At the RPBE level, a periodically ordered alloy containing 1 Ti_Mo per 16 Mo lattice sites in Mo (space group Im-3m, no. 229) (neutral Mo15Ti supercell, space group Pm-3m, uniaxial tension along [100], transverse stresses relaxed) (remark: not checked against measurements; earlier instabilities weren't tested; too small to tell from the k-mesh's error) shows a relative change in theoretical tensile strength σth vs. the pure host of -0.3 %.